DFT results

At the r2SCAN+SOC level, valence-band holes in low-temperature argyrodite Li6AsS5I shows a Seebeck coefficient at 900 K (doping 1e+18 per cm³) of 742 μV/K, a Seebeck coefficient at 900 K (doping 1e+19 per cm³) of 544 μV/K, a Seebeck coefficient at 900 K (doping 1e+20 per cm³) of 347 μV/K and a Seebeck coefficient at 900 K (doping 1e+21 per cm³) of 159 μV/K.